Calculated properties

Ge1 Hf2 Nb2 Si1 (P4mm); MACE-MPA-0 (machine-learned potential); elastic constant C11 168.1 GPa; elastic constant C12 171.4 GPa; elastic constant C13 112.0 GPa; elastic constant C33 308.7 GPa; elastic constant C44 60.85 GPa
Au2 Ni1 Pd1 Sb8 (I4/mmm); MACE-MPA-0 (machine-learned potential); elastic constant C11 103.1 GPa; elastic constant C12 58.26 GPa; elastic constant C13 56.17 GPa; elastic constant C33 92.28 GPa; elastic constant C44 -0.19 GPa
Ag1 La1 Sb2 Zn1 (P3m1); SOGGA (remark: doubtful: the cell is unstable against strain in DFT); elastic constant C11 106.9 GPa; elastic constant C12 48.71 GPa; elastic constant C13 45.54 GPa; elastic constant C33 93.82 GPa; elastic constant C44 -44.25 GPa
Mg2 Pt1 Si2 (P4/mbm); PET-OMAD-S (machine-learned potential); elastic constant C11 137.8 GPa; elastic constant C12 198.9 GPa; elastic constant C13 39.14 GPa; elastic constant C33 144.7 GPa; elastic constant C44 18.28 GPa
O8 Pb3 Ta2 (R-3m); PBEsol (remark: doubtful: the cell is unstable against strain in DFT); elastic constant C11 86.13 GPa; elastic constant C12 62.52 GPa; elastic constant C13 78.87 GPa; elastic constant C33 211.5 GPa; elastic constant C44 -14.16 GPa
TiGe3 (I4/mmm); PET-OMAD-S (machine-learned potential) (remark: doubtful: the cell is unstable against strain in DFT); elastic constant C11 145.8 GPa; elastic constant C12 119.0 GPa; elastic constant C13 51.40 GPa; elastic constant C33 133.7 GPa; elastic constant C44 -3.44 GPa
Al4 Hf1 Pt5 (P4/mmm); PBEsol (remark: doubtful: the cell is unstable against strain in DFT); elastic constant C11 184.6 GPa; elastic constant C12 234.3 GPa; elastic constant C13 166.4 GPa; elastic constant C33 310.4 GPa; elastic constant C44 85.50 GPa
In2BAl2N5 (R3m); MACE-MPA-0 (machine-learned potential); elastic constant C11 -285.6 GPa; elastic constant C12 633.7 GPa; elastic constant C13 85.80 GPa; elastic constant C33 361.9 GPa; elastic constant C44 33.24 GPa
Ca1 Ga1 N1 Si1 (P4/nmm); PET-OMAD-S (machine-learned potential); elastic constant C11 88.80 GPa; elastic constant C12 59.22 GPa; elastic constant C13 62.85 GPa; elastic constant C33 169.5 GPa; elastic constant C44 -102.9 GPa
Ca1 Se3 Te1 Zn3 (R3m); HSE06 (remark: doubtful: the cell is unstable against strain in DFT); elastic constant C11 70.10 GPa; elastic constant C12 36.74 GPa; elastic constant C13 29.73 GPa; elastic constant C33 95.11 GPa; elastic constant C44 -21.94 GPa
Cl6 Po1 Rb2 (I4/m); SG4; elastic constant C11 11.19 GPa; elastic constant C12 3.08 GPa; elastic constant C13 3.86 GPa; elastic constant C33 11.72 GPa; elastic constant C44 -0.12 GPa
Cu2PtNiAl2 (P4mm); HSE06 (remark: doubtful: the cell is unstable against strain in DFT); elastic constant C11 105.4 GPa; elastic constant C12 188.0 GPa; elastic constant C13 134.1 GPa; elastic constant C33 235.1 GPa; elastic constant C44 100.8 GPa
Ag1 F4 H2 K1 (I422); PET-MAD-S 1.6 (machine-learned potential); elastic constant C11 46.33 GPa; elastic constant C12 64.02 GPa; elastic constant C13 30.72 GPa; elastic constant C33 65.25 GPa; elastic constant C44 9.14 GPa
Ga1 In2 La3 (P-3m1); PET-OMAD-S (machine-learned potential); elastic constant C11 75.47 GPa; elastic constant C12 50.52 GPa; elastic constant C13 31.26 GPa; elastic constant C33 94.71 GPa; elastic constant C44 4.09 GPa
MnFePdGa (F-43m); r2SCAN (remark: doubtful); elastic constant C11 25.98 GPa; elastic constant C12 170.1 GPa; elastic constant C44 42.45 GPa
Cd4 K1 Sb3 (P4/mmm); HSE06; elastic constant C11 57.77 GPa; elastic constant C12 7.97 GPa; elastic constant C13 12.08 GPa; elastic constant C33 32.02 GPa; elastic constant C44 -0.54 GPa